{"compound": "beta-Si3N4", "space_group": "P63/m, No. 176", "system": "vanadium-for-Si substitution, spin-polarized, total moment 1 μB at charge state 0 and 2 μB at charge state -1", "method": "HSE06", "remark": "such barriers missed their lab check, and real ones can be far lower", "classical barrier to electron trapping by the defect in charge state 0, from configuration-coordinate curves [eV]": 1.70, "E_b (Marcus), electron capture, q = 0 [eV]": 1.62, "classical hole capture barrier at charge -1 from the configuration coordinate diagram [eV]": 1.27, "activation barrier for capture of a hole at charge -1, Marcus model [eV]": 1.14}
{"compound": "InGaZnO4", "space_group": "P2/m, No. 10", "system": "H_{i}–V_{Ga} pair, cation-ordered structure, total magnetic moment 1 μB for q = -1 and 0 μB for q = -2", "method": "HISS", "remark": "one charge is never the lowest (negative U); such barriers missed their lab check, and real ones can be far lower", "classical barrier to electron trapping by the defect in charge state -1, from configuration-coordinate curves [eV]": 0.11, "E_b (Marcus), electron capture, q = -1 [eV]": 0.17, "activation barrier for capture of a hole at charge -2, Marcus model [eV]": 0.05}
{"compound": "monoclinic HfO2", "space_group": "P21/c", "system": "Mo on Hf's site, net spin 1 μB at charge +1 and 2 μB at charge 0", "method": "DD-r²SCAN", "remark": "the host also self-traps holes; from an extrapolated curve; such barriers missed their lab check, and real ones can be far lower", "classical hole capture barrier at charge 0 from the configuration coordinate diagram [eV]": 1.06}
{"compound": "wurtzite GaN", "system": "F_{N}, spin-polarized, total moment 0 μB at charge state +2 and 1 μB at charge state +1", "method": "DD-r²SCAN", "remark": "one charge is never the lowest (negative U); one vibration describes it poorly; such barriers missed their lab check, and real ones can be far lower", "classical hole capture barrier at charge +1 from the configuration coordinate diagram [eV]": 0.91}